Computed values

compound, system, theory, remark, nuclear quadrupole coupling constant C_Q of ¹⁷O [MHz]
low-density a-InGaZnO4 model with ρ = 5.24 g·cm⁻³, "O atom (bonded to 1 In and 2 Zn at 1.94 to 2.06 Å), defect-free, quenched sample 4", HSE06 on r2SCAN geometries, such values missed their lab check; a learned potential made the glass, 5.53